amorphous In-Ga-Zn oxide (In:Ga:Zn = 1:1:2), In atom (neighbours O at 2.06, 2.14, 2.16, 2.21 and 2.26 Å; nearest metal Zn at 3.03 Å; 2.11 Å from the defect) at an O vacancy (charge +1; the missing O was bonded to 1 In, 1 Ga and 2 Zn; nearest metals Zn at 1.8 Å, Zn at 2.1 Å, In at 2.1 Å, Ga at 2.4 Å and Zn at 3.5 Å)
functional: r2SCAN meta-GGA
remark: not checked against measurements; a learned potential made the glass; it may ionize in a larger cell; this method's Ga and In couplings were 30 to 70% too small in two measured radicals; the isotropic part lacks core polarization; this form is never the stable one in HSE06
¹¹⁵In isotropic hyperfine coupling constant: 251 MHz
¹¹⁵In hyperfine coupling tensor principal component (smallest in magnitude): 243 MHz
principal value of A(¹¹⁵In) with the second-largest magnitude: 244 MHz
largest-magnitude eigenvalue of the In-115 hyperfine matrix: 265 MHz

a-In–Ga–Zn–O with cation ratio In:Ga:Zn = 1:2:1, In atom (neighbours O at 2.09, 2.11, 2.18, 2.21 and 2.23 Å; nearest metal Ga at 2.88 Å; 2.44 Å from the defect) at an O vacancy (charge +1; the missing O was bonded to 3 In and 1 Ga; nearest metals In at 2.4 Å, In at 2.4 Å, In at 2.6 Å, Ga at 2.9 Å and Zn at 3.1 Å)
functional: r2SCAN meta-GGA
remark: not checked against measurements; a learned potential made the glass; it may ionize in a larger cell; this method's Ga and In couplings were 30 to 70% too small in two measured radicals; the isotropic part lacks core polarization; this form is never the stable one in HSE06
¹¹⁵In isotropic hyperfine coupling constant: 597 MHz
¹¹⁵In hyperfine coupling tensor principal component (smallest in magnitude): 589 MHz
principal value of A(¹¹⁵In) with the second-largest magnitude: 589 MHz
largest-magnitude eigenvalue of the In-115 hyperfine matrix: 611 MHz

a-In–Ga–Zn–O with cation ratio In:Ga:Zn = 3:1:1, In atom (neighbours O at 2.06, 2.10, 2.12, 2.17 and 2.30 Å; nearest metal In at 3.23 Å; 4.41 Å from the defect) at an O vacancy (charge +1; the missing O was bonded to 3 In and 1 Ga; nearest metals In at 1.9 Å, Ga at 2.0 Å, In at 2.7 Å, In at 2.7 Å and In at 3.6 Å)
functional: r2SCAN meta-GGA
remark: not checked against measurements; a learned potential made the glass; this method's Ga and In couplings were 30 to 70% too small in two measured radicals; the isotropic part lacks core polarization; this form is never the stable one in HSE06
¹¹⁵In isotropic hyperfine coupling constant: 113 MHz
¹¹⁵In hyperfine coupling tensor principal component (smallest in magnitude): 110 MHz
principal value of A(¹¹⁵In) with the second-largest magnitude: 110 MHz
largest-magnitude eigenvalue of the In-115 hyperfine matrix: 120 MHz

amorphous indium-zinc oxide (5:1 In:Zn), In atom (neighbours O at 2.14, 2.19, 2.19, 2.19, 2.25 and 2.27 Å; nearest metal In at 3.21 Å; 4.84 Å from the defect) at an O vacancy (charge +1; the missing O was bonded to 4 In; nearest metals In at 1.9 Å, In at 2.1 Å, In at 2.4 Å, In at 2.9 Å and In at 3.7 Å)
functional: r2SCAN meta-GGA
remark: not checked against measurements; a learned potential made the glass; it may ionize in a larger cell; this method's Ga and In couplings were 30 to 70% too small in two measured radicals; the isotropic part lacks core polarization; this form is never the stable one in HSE06
¹¹⁵In isotropic hyperfine coupling constant: 101 MHz
¹¹⁵In hyperfine coupling tensor principal component (smallest in magnitude): 99.0 MHz
principal value of A(¹¹⁵In) with the second-largest magnitude: 99.0 MHz
largest-magnitude eigenvalue of the In-115 hyperfine matrix: 104 MHz

amorphous InGaZnO4 cooled from the melt at 3 K/ps, In atom (neighbours O at 2.09, 2.09, 2.13, 2.14 and 2.21 Å; nearest metal Ga at 3.04 Å; 5.07 Å from the defect) at an O vacancy (charge +1; the missing O was bonded to 3 In and 1 Zn; nearest metals In at 2.1 Å, Zn at 2.2 Å, In at 2.6 Å, In at 3.1 Å and In at 3.3 Å)
functional: HSE06 on r2SCAN geometries
remark: not checked against measurements; a learned potential made the glass; it may ionize in a larger cell; this method's Ga and In couplings were 30 to 70% too small in two measured radicals; the isotropic part lacks core polarization; this form is never the stable one in HSE06
¹¹⁵In isotropic hyperfine coupling constant: 296 MHz
¹¹⁵In hyperfine coupling tensor principal component (smallest in magnitude): 292 MHz
principal value of A(¹¹⁵In) with the second-largest magnitude: 293 MHz
largest-magnitude eigenvalue of the In-115 hyperfine matrix: 303 MHz

amorphous In-Ga-Zn oxide (In:Ga:Zn = 1:3:2), In atom (neighbours O at 2.04, 2.08, 2.08 and 2.14 Å; H at 2.17 Å; nearest metal Ga at 3.10 Å; 2.17 Å from the defect) at interstitial H (charge 0; as H on metal; nearest metals Zn at 1.6 Å, In at 2.2 Å, Ga at 2.5 Å, Ga at 3.1 Å and Ga at 3.2 Å)
functional: r2SCAN meta-GGA
remark: a learned potential made the glass; the structure isn't a minimum in HSE06; this method's Ga and In couplings were 30 to 70% too small in two measured radicals; the isotropic part lacks core polarization; this form is never the stable one in HSE06
¹¹⁵In isotropic hyperfine coupling constant: -57.6 MHz
¹¹⁵In hyperfine coupling tensor principal component (smallest in magnitude): -56.0 MHz
principal value of A(¹¹⁵In) with the second-largest magnitude: -58.2 MHz
largest-magnitude eigenvalue of the In-115 hyperfine matrix: -58.7 MHz

a-In–Ga–Zn–O with cation ratio In:Ga:Zn = 1:4:1, In atom (neighbours O at 2.15, 2.17, 2.18, 2.19 and 2.20 Å; nearest metal Ga at 3.06 Å; 4.1 Å from the defect) at an O vacancy (charge +1; the missing O was bonded to 1 In and 2 Ga; nearest metals In at 1.6 Å, Ga at 2.6 Å, Ga at 3.1 Å, Zn at 3.3 Å and Ga at 3.4 Å)
functional: LAK on r2SCAN geometries
remark: not checked against measurements; a learned potential made the glass; the isotropic part lacks core polarization; this form is never the stable one in HSE06
¹¹⁵In isotropic hyperfine coupling constant: 103 MHz
¹¹⁵In hyperfine coupling tensor principal component (smallest in magnitude): 103 MHz
principal value of A(¹¹⁵In) with the second-largest magnitude: 103 MHz
largest-magnitude eigenvalue of the In-115 hyperfine matrix: 104 MHz

a-In–Ga–Zn–O with cation ratio In:Ga:Zn = 2:3:1, In atom (neighbours O at 2.09, 2.16 and 2.17 Å; nearest metal Zn at 3.15 Å; 2.15 Å from the defect) with the most spin in its sphere at an O vacancy holding one H (charge 0; as H on metal; the missing O was bonded to 2 Ga and 1 Zn; nearest metals Zn at 2.1 Å, In at 2.1 Å, In at 2.5 Å, Ga at 3.2 Å and Ga at 3.6 Å)
functional: LAK on r2SCAN geometries
remark: not checked against measurements; a learned potential made the glass; the isotropic part lacks core polarization; this form is never the stable one in HSE06
¹¹⁵In isotropic hyperfine coupling constant: 5862 MHz
¹¹⁵In hyperfine coupling tensor principal component (smallest in magnitude): 5773 MHz
principal value of A(¹¹⁵In) with the second-largest magnitude: 5782 MHz
largest-magnitude eigenvalue of the In-115 hyperfine matrix: 6033 MHz

amorphous indium-zinc oxide (1:2 In:Zn), In atom (neighbours O at 2.08, 2.10, 2.14, 2.20 and 2.25 Å; nearest metal Zn at 3.11 Å; 5.16 Å from the defect) at an O vacancy (charge +1; the missing O was bonded to 2 In and 2 Zn; nearest metals In at 1.7 Å, Zn at 2.2 Å, Zn at 2.5 Å, In at 2.6 Å and Zn at 2.9 Å)
functional: r2SCAN meta-GGA
remark: not checked against measurements; a learned potential made the glass; it may ionize in a larger cell; this method's Ga and In couplings were 30 to 70% too small in two measured radicals; the isotropic part lacks core polarization; this form is never the stable one in HSE06
¹¹⁵In isotropic hyperfine coupling constant: 30.2 MHz
¹¹⁵In hyperfine coupling tensor principal component (smallest in magnitude): 29.8 MHz
principal value of A(¹¹⁵In) with the second-largest magnitude: 30.0 MHz
largest-magnitude eigenvalue of the In-115 hyperfine matrix: 31.0 MHz

a-In–Ga–Zn–O with cation ratio In:Ga:Zn = 3:2:1, In atom (neighbours O at 2.03, 2.11, 2.21 and 2.62 Å; nearest metal Ga at 3.37 Å; 1.85 Å from the defect) with the most spin in its sphere at an O vacancy (charge +1; the missing O was bonded to 2 In and 1 Ga; nearest metals In at 1.8 Å, In at 2.1 Å, Ga at 2.3 Å, In at 3.0 Å and Ga at 3.4 Å)
functional: HSE06 on r2SCAN geometries
remark: not checked against measurements; a learned potential made the glass; it may ionize in a larger cell; this method's Ga and In couplings were 30 to 70% too small in two measured radicals; the isotropic part lacks core polarization; this form is never the stable one in HSE06
¹¹⁵In isotropic hyperfine coupling constant: 4702 MHz
¹¹⁵In hyperfine coupling tensor principal component (smallest in magnitude): 4608 MHz
principal value of A(¹¹⁵In) with the second-largest magnitude: 4613 MHz
largest-magnitude eigenvalue of the In-115 hyperfine matrix: 4885 MHz

amorphous In-Ga oxide (In:Ga = 2:1), In atom (neighbours O at 2.09, 2.14, 2.18, 2.26 and 2.31 Å; nearest metal Ga at 3.18 Å; 2.24 Å from the defect) at an O vacancy (charge +1; the missing O was bonded to 2 In and 1 Ga; nearest metals Ga at 1.8 Å, In at 2.2 Å, In at 2.6 Å, In at 3.2 Å and In at 3.4 Å)
functional: LAK on r2SCAN geometries
remark: not checked against measurements; a learned potential made the glass; it may ionize in a larger cell; the isotropic part lacks core polarization; this form is never the stable one in HSE06
¹¹⁵In isotropic hyperfine coupling constant: 696 MHz
¹¹⁵In hyperfine coupling tensor principal component (smallest in magnitude): 665 MHz
principal value of A(¹¹⁵In) with the second-largest magnitude: 668 MHz
largest-magnitude eigenvalue of the In-115 hyperfine matrix: 754 MHz

a-In–Ga–Zn–O with cation ratio In:Ga:Zn = 2:1:1, In atom (neighbours O at 2.06, 2.09, 2.15, 2.22 and 2.57 Å; nearest metal Ga at 3.23 Å; 4.42 Å from the defect) at an O vacancy (charge +1; the missing O was bonded to 3 In and 1 Zn; nearest metals In at 2.0 Å, Zn at 2.1 Å, In at 2.3 Å, In at 2.3 Å and In at 3.7 Å)
functional: LAK on r2SCAN geometries
remark: not checked against measurements; a learned potential made the glass; it may ionize in a larger cell; the isotropic part lacks core polarization; this form is never the stable one in HSE06
¹¹⁵In isotropic hyperfine coupling constant: 293 MHz
¹¹⁵In hyperfine coupling tensor principal component (smallest in magnitude): 287 MHz
principal value of A(¹¹⁵In) with the second-largest magnitude: 287 MHz
largest-magnitude eigenvalue of the In-115 hyperfine matrix: 305 MHz

a-In–Ga–Zn–O with cation ratio In:Ga:Zn = 2:1:3, In atom (neighbours O at 2.08, 2.09, 2.18, 2.20 and 2.31 Å; H at 2.02 Å; nearest metal Zn at 3.00 Å; 2.02 Å from the defect) at interstitial H (charge 0; as H on metal; nearest metals Zn at 1.7 Å, In at 2.0 Å, Zn at 2.8 Å, Zn at 2.9 Å and Zn at 3.0 Å)
functional: LAK on r2SCAN geometries
remark: a learned potential made the glass; the structure isn't a minimum in HSE06; the isotropic part lacks core polarization; this form is never the stable one in HSE06
¹¹⁵In isotropic hyperfine coupling constant: -99.0 MHz
¹¹⁵In hyperfine coupling tensor principal component (smallest in magnitude): -59.0 MHz
principal value of A(¹¹⁵In) with the second-largest magnitude: -117 MHz
largest-magnitude eigenvalue of the In-115 hyperfine matrix: -121 MHz

amorphous In-Ga-Zn oxide (In:Ga:Zn = 1:1:4), In atom (neighbours O at 2.03, 2.06, 2.10 and 2.13 Å; nearest metal Zn at 3.08 Å; 2.5 Å from the defect) at an O vacancy (charge +1; the missing O was bonded to 1 In, 1 Ga and 2 Zn; nearest metals Ga at 1.8 Å, Zn at 2.0 Å, In at 2.5 Å, Zn at 2.6 Å and Ga at 3.2 Å)
functional: LAK on r2SCAN geometries
remark: not checked against measurements; a learned potential made the glass; the isotropic part lacks core polarization; this form is never the stable one in HSE06
¹¹⁵In isotropic hyperfine coupling constant: 34.9 MHz
¹¹⁵In hyperfine coupling tensor principal component (smallest in magnitude): 31.3 MHz
principal value of A(¹¹⁵In) with the second-largest magnitude: 31.6 MHz
largest-magnitude eigenvalue of the In-115 hyperfine matrix: 41.8 MHz

amorphous indium-gallium oxide (1:2 In:Ga), In atom (neighbours O at 2.06, 2.10, 2.11, 2.17 and 2.30 Å; nearest metal Ga at 2.92 Å; 4.73 Å from the defect) at an O vacancy (charge +1; the missing O was bonded to 2 In and 1 Ga; nearest metals Ga at 1.9 Å, In at 2.1 Å, In at 2.4 Å, Ga at 3.0 Å and Ga at 3.4 Å)
functional: r2SCAN meta-GGA
remark: not checked against measurements; a learned potential made the glass; this method's Ga and In couplings were 30 to 70% too small in two measured radicals; the isotropic part lacks core polarization; this form is never the stable one in HSE06
¹¹⁵In isotropic hyperfine coupling constant: 133 MHz
¹¹⁵In hyperfine coupling tensor principal component (smallest in magnitude): 129 MHz
principal value of A(¹¹⁵In) with the second-largest magnitude: 129 MHz
largest-magnitude eigenvalue of the In-115 hyperfine matrix: 142 MHz

amorphous In-Ga-Zn oxide (In:Ga:Zn = 10:1:1), In atom (neighbours O at 2.04, 2.06, 2.07, 2.21 and 2.23 Å; nearest metal In at 3.08 Å; 4.57 Å from the defect) at an O vacancy (charge +1; the missing O was bonded to 3 In; nearest metals In at 1.7 Å, In at 2.2 Å, In at 2.3 Å, In at 3.2 Å and In at 3.6 Å)
functional: LAK on r2SCAN geometries
remark: not checked against measurements; a learned potential made the glass; the isotropic part lacks core polarization; this form is never the stable one in HSE06
¹¹⁵In isotropic hyperfine coupling constant: 42.8 MHz
¹¹⁵In hyperfine coupling tensor principal component (smallest in magnitude): 39.0 MHz
principal value of A(¹¹⁵In) with the second-largest magnitude: 39.5 MHz
largest-magnitude eigenvalue of the In-115 hyperfine matrix: 49.9 MHz

a-In–Ga–Zn–O with cation ratio In:Ga:Zn = 1:3:6, In atom (neighbours O at 2.09, 2.09, 2.20, 2.21, 2.24 and 2.33 Å; nearest metal Ga at 3.07 Å; 4.95 Å from the defect) at an O vacancy (charge +1; the missing O was bonded to 1 Ga and 2 Zn; nearest metals Zn at 1.6 Å, Ga at 1.8 Å, Zn at 2.4 Å, Zn at 2.6 Å and Ga at 2.8 Å)
functional: r2SCAN meta-GGA
remark: not checked against measurements; a learned potential made the glass; this method's Ga and In couplings were 30 to 70% too small in two measured radicals; the isotropic part lacks core polarization; this form is never the stable one in HSE06
¹¹⁵In isotropic hyperfine coupling constant: 29.0 MHz
¹¹⁵In hyperfine coupling tensor principal component (smallest in magnitude): 27.4 MHz
principal value of A(¹¹⁵In) with the second-largest magnitude: 27.7 MHz
largest-magnitude eigenvalue of the In-115 hyperfine matrix: 31.8 MHz

amorphous In-Ga-Zn oxide (In:Ga:Zn = 5:1:3), In atom (neighbours O at 2.11, 2.16, 2.17, 2.21 and 2.46 Å; nearest metal Zn at 3.02 Å; 2.11 Å from the defect) at an O vacancy (charge +1; the missing O was bonded to 3 In and 1 Zn; nearest metals Zn at 1.9 Å, In at 2.1 Å, In at 2.2 Å, In at 2.8 Å and Zn at 3.0 Å)
functional: HSE06 on r2SCAN geometries
remark: not checked against measurements; a learned potential made the glass; it may ionize in a larger cell; this method's Ga and In couplings were 30 to 70% too small in two measured radicals; the isotropic part lacks core polarization; this form is never the stable one in HSE06
¹¹⁵In isotropic hyperfine coupling constant: 1776 MHz
¹¹⁵In hyperfine coupling tensor principal component (smallest in magnitude): 1733 MHz
principal value of A(¹¹⁵In) with the second-largest magnitude: 1734 MHz
largest-magnitude eigenvalue of the In-115 hyperfine matrix: 1861 MHz

a-In–Ga–Zn–O with cation ratio In:Ga:Zn = 4:2:3, In atom (neighbours O at 2.10, 2.11, 2.13, 2.24 and 2.25 Å; nearest metal Zn at 3.06 Å; 2.46 Å from the defect) at an O vacancy (charge +1; the missing O was bonded to 1 In, 1 Ga and 1 Zn; nearest metals Ga at 1.9 Å, Zn at 2.4 Å, In at 2.5 Å, Zn at 2.9 Å and In at 3.5 Å)
functional: r2SCAN meta-GGA
remark: not checked against measurements; a learned potential made the glass; it may ionize in a larger cell; this method's Ga and In couplings were 30 to 70% too small in two measured radicals; the isotropic part lacks core polarization; this form is never the stable one in HSE06
¹¹⁵In isotropic hyperfine coupling constant: 134 MHz
¹¹⁵In hyperfine coupling tensor principal component (smallest in magnitude): 130 MHz
principal value of A(¹¹⁵In) with the second-largest magnitude: 131 MHz
largest-magnitude eigenvalue of the In-115 hyperfine matrix: 142 MHz

amorphous indium-gallium oxide (3:1 In:Ga), In atom (neighbours O at 2.11, 2.11, 2.17, 2.17 and 2.24 Å; nearest metal In at 3.09 Å; 2.2 Å from the defect) at an O vacancy (charge +1; the missing O was bonded to 4 In; nearest metals In at 2.0 Å, In at 2.2 Å, In at 2.3 Å, In at 3.0 Å and Ga at 3.2 Å)
functional: HSE06 on r2SCAN geometries
remark: not checked against measurements; a learned potential made the glass; it may ionize in a larger cell; this method's Ga and In couplings were 30 to 70% too small in two measured radicals; the isotropic part lacks core polarization; this form is never the stable one in HSE06
¹¹⁵In isotropic hyperfine coupling constant: 423 MHz
¹¹⁵In hyperfine coupling tensor principal component (smallest in magnitude): 408 MHz
principal value of A(¹¹⁵In) with the second-largest magnitude: 409 MHz
largest-magnitude eigenvalue of the In-115 hyperfine matrix: 453 MHz

amorphous In-Ga-Zn oxide (In:Ga:Zn = 4:1:1), In atom (neighbours O at 2.10, 2.12, 2.12, 2.26 and 2.32 Å; nearest metal In at 3.17 Å; 2.23 Å from the defect) with the most spin in its sphere at an O vacancy (charge +1; the missing O was bonded to 4 In; nearest metals In at 2.2 Å, In at 2.2 Å, In at 2.3 Å, In at 2.7 Å and In at 3.8 Å)
functional: HSE06 on r2SCAN geometries
remark: not checked against measurements; a learned potential made the glass; it may ionize in a larger cell; this method's Ga and In couplings were 30 to 70% too small in two measured radicals; the isotropic part lacks core polarization; this form is never the stable one in HSE06
¹¹⁵In isotropic hyperfine coupling constant: 1710 MHz
¹¹⁵In hyperfine coupling tensor principal component (smallest in magnitude): 1670 MHz
principal value of A(¹¹⁵In) with the second-largest magnitude: 1674 MHz
largest-magnitude eigenvalue of the In-115 hyperfine matrix: 1787 MHz

amorphous indium-zinc oxide (2:1 In:Zn), In atom (neighbours O at 2.08, 2.10, 2.10, 2.14 and 2.33 Å; nearest metal Zn at 3.13 Å; 2.52 Å from the defect) at an O vacancy (charge +1; the missing O was bonded to 4 In; nearest metals In at 1.7 Å, In at 2.4 Å, In at 2.5 Å, In at 2.8 Å and Zn at 3.6 Å)
functional: r2SCAN meta-GGA
remark: not checked against measurements; a learned potential made the glass; it may ionize in a larger cell; this method's Ga and In couplings were 30 to 70% too small in two measured radicals; the isotropic part lacks core polarization; this form is never the stable one in HSE06
¹¹⁵In isotropic hyperfine coupling constant: 49.0 MHz
¹¹⁵In hyperfine coupling tensor principal component (smallest in magnitude): 46.8 MHz
principal value of A(¹¹⁵In) with the second-largest magnitude: 47.0 MHz
largest-magnitude eigenvalue of the In-115 hyperfine matrix: 53.2 MHz

amorphous indium-gallium oxide (1:1 In:Ga), In atom (neighbours O at 2.08, 2.16, 2.21, 2.21, 2.26 and 2.32 Å; nearest metal Ga at 3.14 Å; 4.16 Å from the defect) at an O vacancy (charge +1; the missing O was bonded to 2 In and 1 Ga; nearest metals In at 2.1 Å, In at 2.3 Å, Ga at 3.3 Å, In at 3.4 Å and In at 3.6 Å)
functional: LAK on r2SCAN geometries
remark: not checked against measurements; a learned potential made the glass; it may ionize in a larger cell; the isotropic part lacks core polarization; this form is never the stable one in HSE06
¹¹⁵In isotropic hyperfine coupling constant: 137 MHz
¹¹⁵In hyperfine coupling tensor principal component (smallest in magnitude): 135 MHz
principal value of A(¹¹⁵In) with the second-largest magnitude: 136 MHz
largest-magnitude eigenvalue of the In-115 hyperfine matrix: 139 MHz